First-principles data

Compound & Case & Functional & Remark & Result \\
\hline
a free-standing (111) film of 3 cation layers cut from monoclinic (P21/c) ZrO2 & with 4 H2O taken up on each face per 49 Å² cell & HSE06 on r²SCAN+rVV10 geometries & this method missed its lab check; sensitive to the arrangement of H; the k-mesh can miss a band edge & average bulk-referenced IP of the two surfaces 7.08 eV \\
a free-standing (111) film of 5 cation layers cut from polar orthorhombic (Pca21) Hf0.5Zr0.5O2 & polar axis c, Hf and Zr in alternate planes, with 2 × (OH⁻ added on the positive face and H⁺ added on the negative face) per 45 Å² cell & r²SCAN+rVV10 & the same calculation in HSE06 missed its lab check; it may have no barrier to the lower form; sensitive to the arrangement of H; only metastable; the k-mesh can miss a band edge & bulk-referenced IP on the positive side of the polarization 5.76 eV; ionisation potential from the bulk valence band maximum at the negatively polarised face 5.48 eV \\
a free-standing (-111) film of 5 cation layers cut from monoclinic (P21/c) HfO2 & with 1 × (O replaced by 2 Cl) on each face per 44 Å² cell & r²SCAN+rVV10 & not checked against measurements; the k-mesh can miss a band edge & ionization energy averaged over both surfaces 7.56 eV; E$_{vac}$ − E$_{CBM}$ averaged over both faces 3.41 eV; computed bandgap energy (counting any surface states) 4.14 eV \\